At the AM05 level, MgCdZnTe3 (R3m) shows a hole mass (harmonic mean over directions) of 0.247 m_e. According to PET-OMAD-S (machine-learned potential), HfIrCuIn (F-43m) (remark: without LO-TO splitting) has a highest zone-center phonon frequency of 166 cm-1. At the DFT (r2SCAN) level, α-Cr2Zr shows a density of states within about 0.2 eV of the Fermi level of 0.634 states/eV per atom. At the PET-MAD-S 1.6 (machine-learned potential) level, MgZn3S2Se2 (Pm) shows a formation energy of -1.10 eV/atom. At the hybrid DFT (HSE06) level, ScInN2 (R3m) (under uniaxial strain of -0.75% in the [0001] direction) shows a calculated smallest direct gap of 2.319 eV. At the PBEsol+DMFT level, CoNi5 (P2/m) shows a largest lasting moment of a d shell in the paramagnet of 1.371 μB, a largest instantaneous moment of a d shell of 1.781 μB and a mass enhancement of the quasiparticles of 2.689. At the hybrid DFT (HSE06) level, YHfNO2 (I212121) shows a calculated band gap of 3.65 eV. According to DFT (r2SCAN), NaAg2InCl6 (R3) has a lattice constant a of 6.809 Å, a lattice constant c of 18.15 Å, a density of 3.870 g/cm³ and a mean distance to the nearest neighbour of 2.581 Å. At the rev-vdW-DF2 level, dihafnium sulfide (Hf2S) (P63/mmc) (remark: doubtful) shows a density of states within about 0.2 eV of the Fermi level of 0.472 states/eV per atom. At the HSEsol level, trinickel carbide (Ni3C) (R-3c) (under uniaxial strain of +1% in the [11-20] direction) shows a volume of 9.3 Å³/atom. According to DFT (PBEsol), ScGaN2 (Cm) (+2% [010] uniaxial strain, lateral dimensions fixed) (remark: without LO-TO splitting) has a highest zone-center phonon frequency of 677 cm-1. According to DFT (r2SCAN), ZnPd5As (P4/mmm) (keeping the MgPd5As lattice) has a mean distance to the nearest neighbour of 2.589 Å and a mean distance from the Zn site to its 12 nearest neighbours of 2.796 Å. According to DFT (LDA), Heusler VRu2Si (under an applied pressure of 2.5 GPa) (remark: not the ground state) has a density of states within about 0.2 eV of the Fermi level of 1.036 states/eV per atom, a mean Fermi velocity of 1.902 10⁵ m/s, a spin polarisation near the Fermi level of 42.51 % and a largest spin moment on one atom of 0.547 μB. At the DFT (PBEsol) level, Ca4N2ClI (R-3m) ((11-20) in-plane biaxial strain of -1.2%) shows an energy relative to the unstrained cell of 2.371 meV/atom and a mean in-plane stress, positive in tension of -1.596 GPa. According to DFT (r2SCAN), rock-salt thallous bromide has a mean electronic relative permittivity of 4.519, a long-wavelength refractive index (mean over directions) of 2.126 and a birefringence (extraordinary less ordinary index) of 0.000. As measured, TlBr (Pm-3m) has an electronic permittivity of 5.4 (table mostly at 300 K) and a refractive index of 2.271 (n_infinity, electronic long-wavelength limit). According to DFT (r2SCAN), BaCdOSe (P63mc) has a calculated smallest direct gap of 2.112 eV. At the PET-OMat-S (machine-learned potential) level, Na2CdO2 (I4/mmm) (remark: without LO-TO splitting) shows a highest zone-center phonon frequency of 605 cm-1. At the DFT (r2SCAN) level, HfScIn (P4/nmm) shows a formation energy of -0.28 eV/atom. At the PET-OMat-S (machine-learned potential) level, Sc3ZnGa2 (P4/mmm) shows an elastic constant C44 of 72.53 GPa, a Poisson's ratio (Hill average) of 0.304, a longitudinal speed of sound in a polycrystal of 4.912 km/s, a transverse speed of sound in a polycrystal of 2.607 km/s and an elastic Debye temperature of 325.9 K. According to GFN1-xTB (tight binding), Si3C2 (Cm) ((001) in-plane biaxial strain of -0.8%) has a density of states within about 0.2 eV of the Fermi level of 0.219 states/eV per atom, an energy relative to the unstrained cell of 0.896 meV/atom and a mean in-plane stress, positive in tension of -1.444 GPa. According to rev-vdW-DF2, WZr2TiN4 (Pmm2) has a formation energy of -1.46 eV/atom. At the MACE-MPA-0 (machine-learned potential) level, MgTiAu2Si2 (P-6m2) (remark: without LO-TO splitting) shows a highest zone-center phonon frequency of 264 cm-1. According to DFT (r2SCAN), SrCoO6Br (P312) has a volume of 12.4 Å³/atom. At the HSEsol level, Heusler Co2FeSi (-3.6% [001] uniaxial strain, lateral dimensions fixed) shows a calculated band gap of 0.00 eV.